First-principles data

* β-Si3N4(10-10) with NH2 and NH coverages of 4.5 and 4.5 nm⁻², band of the Si-N stretch of NH2 bonded to Hf and Si (mixed with the rock of NH2 bonded to Hf and Si; one mode per cell) at the reacting site after the step N-H* + HfCl4 → N-HfCl3* + HCl, in-plane cell area of 1.3 nm²: r2SCAN+rVV10 (remark: the product may have lower forms) average bond length for the stretching mode 1.797 Å, interatomic force constant along the bond axis, from the Cartesian Hessian 12.4 eV/Å², proportion of the band due to the named motion 61 %
* hydroxylated m-HfO2(-111) with 2.3 terminal OH, 2.3 bridging OH and 2.3 H2O per nm², surface O atom (bonded to O and 3 Hf; 2.4 Å below the adsorbate-free surface's top heavy atom; one of 2 alike) beside reacted F2 (split into 2 × F (on Hf)), surface coverage 0.76 nm⁻²: r2SCAN+rVV10 (remark: other products may be lower) d(O–O) 1.49 Å, shortest O–Hf bond length 2.21 Å, distance from O to its farthest bonded Hf neighbor 2.61 Å
* a-In–Ga–Zn–O with cation ratio In:Ga:Zn = 3:2:1, O atom (bonded to 3 Ga; 2.40 Å from the defect) at an O vacancy with one H 2.3 Å away (charge -1; as H on metal; the missing O was bonded to 2 In and 2 Ga; the metals nearest to the vacant site are In at 1.8 Å, Ga at 2.2 Å, In at 2.4 Å, Ga at 2.4 Å and In at 2.8 Å): LAK on r2SCAN geometries (remark: such values missed their lab check; a learned potential made the glass; metals trap two of the electrons, and in HSE06 such forms are almost never as stable as charge +1) ¹⁷O quadrupole coupling constant (C_Q) 5.20 MHz
* cyclo[C(CH3)(NCH3)N(CH3)SiH] adsorbate on Ni/Si-terminated NiSi(010), Miller indices for b < a < c: rev-vdW-DF2 (remark: some starts fell apart, so it may be short-lived) d(Si–N) in the adsorbate 1.92 Å
* amorphous indium gallium oxide with an atomic In:Ga ratio of 2:1, O atom (bonded to 2 In and 1 Ga; to 3 In and 1 Ga without the defect; 2.85 Å from the defect) at an O vacancy holding one H (charge +1; as H on metal; the missing O was bonded to 1 In and 2 Ga; nearest metals Ga at 1.9 Å, Ga at 2.5 Å, In at 2.6 Å, In at 2.9 Å and Ga at 3.6 Å): DFT-r2SCAN (remark: such values missed their lab check; a learned potential made the glass) ¹⁷O quadrupole coupling constant (C_Q) 4.69 MHz, quadrupolar asymmetry 0.81
* Ga_Hf point defect close to the interface of amorphous HfO2 on amorphous InGaZn4O7, 1.2 Å into the amorphous HfO2 from interface 2, at a site bonded to 6 O, Fermi level at the VBM of amorphous InGaZn4O7, against α-Ga and hcp Hf: HISS (remark: one site in one model; not converged with the cell's size; a hybrid's energy for a metal is a doubtful reference; not checked against measurements) formation energy (q = -1) 8.48 eV
* amorphous indium zinc oxide with an atomic In:Zn ratio of 1:2, O atom (bonded to 4 In; 3.52 Å from the defect) at interstitial H (charge +1; as a hydroxyl; nearest metals Zn at 2.3 Å, Zn at 2.4 Å, In at 2.5 Å, Zn at 2.5 Å and Zn at 2.6 Å): HSE06 on r2SCAN geometries (remark: such values missed their lab check; a learned potential made the glass) ¹⁷O quadrupole coupling constant (C_Q) 1.49 MHz
* O_i near the SiO2/Si0.5Ge0.5(001) interface, Si0.5Ge0.5 coherently strained to Si, in a-SiO2, 3.7 Å from interface 2, nearest neighbours 1 O + 1 Si (q = 0) and 2 Si (q = -2): DFT-HSE06 (remark: one site in one model; one charge is only metastable; not converged with the cell's size; its depth differs with its charge; this method missed its lab check; includes rebonding) mass-weighted distortion ΔQ (0/-2) 16.2 amu^½ Å